{"compound": "low-cristobalite SiO2(101) (single-silanol coverage: 4.9 nm⁻²)", "system": "band of the Hf-O stretch of OH bonded to Hf (mixed with the bend of OH bonded to Hf; the 2nd highest in wavenumber of 3 such; one mode per cell) at the reacting site before the step Hf-O-H* + TiCl4 → Hf-O-TiCl3* + HCl (earlier: HfCl4 binds at O-H and loses Cl as HCl, then H2O replaces the grafted group's Cl with OH, releasing HCl (three times)), slab model with a cell area of 1.6 nm²", "method": "rev-vdW-DF2", "remark": "such values missed their lab check in r2SCAN+rVV10; less sure, as it couples to atoms that were held", "vibrational frequency in the harmonic approximation [cm-1]": 609}
{"compound": "hydroxylated α-Al2O3(0001), with 15.3 bridging OH per nm²", "system": "band of the antisymmetric deformation of CH3 bonded to Si (6 modes per cell) at the reacting site before the step O-SiMe3* + TiCl4 → O-TiCl3* + SiMe3Cl (earlier: SiMe3(NMe2) binds at O-H and loses NMe2 as HNMe2), 1.4 nm² cell", "method": "r²SCAN+rVV10", "remark": "such values missed their lab check in r2SCAN+rVV10", "harmonic band position averaged over modes with intensities as weights [cm-1]": 1484, "harmonic frequency of the deuterated isotopologue (D replacing H) [cm-1]": 1071}
{"compound": "β-Si3N4(0001) covered with NH2 (6.0 nm⁻²) and NH (6.0 nm⁻²)", "system": "band of the bend of CH bonded to two C and Ru (mixed with the wag of CH2 bonded to two C; the 3rd highest in wavenumber of 7 such; 2 modes per cell) at the reacting site after the step Ru(chd)(CO)3 → Ru(chd)(CO)2* + CO (chd = 1,3-cyclohexadiene), slab model with a cell area of 1.5 nm²", "method": "r²SCAN+rVV10", "remark": "such values missed their lab check in r2SCAN+rVV10; the product may have lower forms", "harmonic band position averaged over modes with intensities as weights [cm-1]": 1148}
{"compound": "amorphous InGaZnO4 surface with 6.9 OH groups per nm²", "system": "band of the antisymmetric deformation of CH3 bonded to Sn (6 modes per cell) at the reacting site before the step O-SnMe3* + H2O → O-SnMe2(OH)* + CH4 (earlier: SnMe4 binds at O-H and loses Me as CH4), slab model with a cell area of 1.2 nm²", "method": "rev-vdW-DF2", "remark": "such values missed their lab check in r2SCAN+rVV10; one small patch, and a learned potential made the glass", "harmonic band position averaged over modes with intensities as weights [cm-1]": 1399}
{"compound": "HfO2(-111) (monoclinic, hydroxylated, terminal OH 2.3/nm², bridging OH 2.3/nm²)", "system": "band of the Hf-O stretch of OH bonded to Ga and Hf (mixed with the Ga-O stretch of OH bonded to Ga and Hf; one mode per cell) at the reacting site after the step O-H* + GaEt3 → O-GaEt2* + C2H6, slab model with a cell area of 1.3 nm²", "method": "DFT (PBEsol)", "remark": "such values missed their lab check in r2SCAN+rVV10; the product may have lower forms; less sure, as it couples to atoms that were held", "vibrational frequency in the harmonic approximation [cm-1]": 376}
{"compound": "4H-silicon carbide", "system": "point defect Be_{Si}, 4H polytype, charge -2, C3v symmetry, local vibrational mode: the 2nd highest of 3, mostly of atoms other than the defect's Be, in a phonon gap", "method": "PBEsol at r²SCAN's lattice", "remark": "its lab check passed, but had no case like this", "vibrational frequency in the harmonic approximation [cm-1]": 660}
{"compound": "cubic yttrium oxide", "system": "(H_{i}–H_{i}) defect complex, charge 0, C1 symmetry, local vibrational mode: the 2nd highest of 6", "method": "RPBE at r²SCAN's lattice", "remark": "the structure may be metastable in r2SCAN", "vibrational frequency in the harmonic approximation [cm-1]": 1208}
{"compound": "ruthenium(0001) carrying a quarter monolayer of oxygen in hcp hollows, (2×2)", "system": "band of the antisymmetric deformation of CH3 bonded to Al and Ru (the lower in wavenumber of 2 such; one mode per cell) at the reacting site after the step AlMe3 → AlMe2* + Me*, slab model with a cell area of 1.0 nm²", "method": "rev-vdW-DF2", "remark": "such values missed their lab check in r2SCAN+rVV10; the product may have lower forms", "vibrational frequency in the harmonic approximation [cm-1]": 1314}
{"compound": "hexagonal gallium nitride", "system": "(B_{Ga}–As_{N}) defect complex, charge +1, Cs symmetry, local vibrational mode: the 3rd highest of 7, mostly of atoms other than the defect's B, in a phonon gap", "method": "DFT (r2SCAN)", "remark": "its lab check passed, but had no case like this", "vibrational frequency in the harmonic approximation [cm-1]": 511, "harmonic vibrational frequency with one ¹⁴N atom 1.57 Å from the defect's B replaced by ¹⁵N [cm-1]": 501}
{"compound": "O/Ir(111) at θ = 1/4 ML, fcc hollow sites, (2×2)", "system": "band of the C-H stretch of CH bonded to two C and Ru (the higher in wavenumber of 2 such; 8 modes per cell) at the reacting site after the step RuCp2 → C10H9Ru* + H* (RuCp2 dissociates at a C-H bond of a ring), slab model with a cell area of 1.0 nm²", "method": "DFT (PBEsol)", "remark": "such values missed their lab check in r2SCAN+rVV10; the product may have lower forms", "harmonic band position averaged over modes with intensities as weights [cm-1]": 3148}
{"compound": "hydroxylated hexagonal La2O3(0001) at a coverage of 10.0 OH per nm²", "system": "band of the antisymmetric La-O stretch of OH bonded to three La (mixed with the bend of OH bonded to three La; one mode per cell) at the reacting site before the step O-H* + SiMe3(NMe2) → O-SiMe3* + HNMe2, slab model with a cell area of 1.2 nm²", "method": "DFT (PBEsol)", "remark": "such values missed their lab check in r2SCAN+rVV10; one of several forms of this termination; less sure, as it couples to atoms that were held", "vibrational frequency in the harmonic approximation [cm-1]": 399}
{"compound": "Si(100)-2×1 saturated with one OH and one H per dimer (OH groups aligned on one side of the row)", "system": "band of the Si-H stretch of SiH bonded to three Si (2 modes per cell) at the reacting site after the step O-H* + O-MoO2Cl* → (O)2MoO2* + HCl (earlier: MoO2Cl2 binds at O-H and loses Cl as HCl), slab model with a cell area of 1.2 nm²", "method": "r²SCAN+rVV10", "remark": "the product may have lower forms", "harmonic band position averaged over modes with intensities as weights [cm-1]": 2178, "0→1 transition wavenumber (Morse oscillator estimate) [cm-1]": 2099, "harmonic frequency of the deuterated isotopologue (D replacing H) [cm-1]": 1567}
{"compound": "adsorbate-free Mo(110)", "system": "band of the antisymmetric deformation of CH3 bonded to C (the lower in wavenumber of 2 such; one mode per cell) at the reacting site after the step ZnEt2 → ZnEt* + Et*, slab model with a cell area of 1.1 nm²", "method": "DFT (PBEsol)", "remark": "such values missed their lab check in r2SCAN+rVV10; the product may have lower forms", "vibrational frequency in the harmonic approximation [cm-1]": 1252}
{"compound": "HZO", "space_group": "Pc", "system": "(Mg_{Hf}–C_{O}) defect complex, polar orthorhombic phase, Hf and Zr in alternate (001) planes, charge -1, at a 3-fold site of O, C1 symmetry, local vibrational mode: the only one, mainly a stretch of O-C", "method": "DFT (r2SCAN)", "remark": "its lab check passed, but had no case like this", "vibrational frequency in the harmonic approximation [cm-1]": 1000, "ω_harm (¹²C → ¹³C at the defect's C) [cm-1]": 976, "harmonic vibrational frequency with ¹⁸O substituted for ¹⁶O at an O site 1.41 Å from the defect C atom [cm-1]": 981}
{"compound": "(-111) facet of monoclinic ZrO2 hydroxylated to 4.5 bridging OH sites per nm²", "system": "band of the antisymmetric Si-C stretch of CH3 bonded to Si (mixed with the rock of CH3 bonded to Si; 2 modes per cell) at the reacting site after the step O-H* + SiMe3(NMe2) → O-SiMe3* + HNMe2, slab model with a cell area of 1.3 nm²", "method": "r²SCAN+rVV10", "remark": "such values missed their lab check in r2SCAN+rVV10; the product may have lower forms", "harmonic band position averaged over modes with intensities as weights [cm-1]": 684, "harmonic frequency of the deuterated isotopologue (D replacing H) [cm-1]": 560}
{"compound": "adsorbate-free Rh(111)", "system": "band of the bend of CH bonded to two C and Rh (mixed with the C-C stretch of CH bonded to two C and Rh; the highest in wavenumber of 6 such; 2 modes per cell) at the reacting site after the step RuCp2 → Ru(C5H5)* + C5H5*, slab model with a cell area of 1.0 nm²", "method": "rev-vdW-DF2", "remark": "such values missed their lab check in r2SCAN+rVV10; the product may have lower forms", "harmonic band position averaged over modes with intensities as weights [cm-1]": 1337}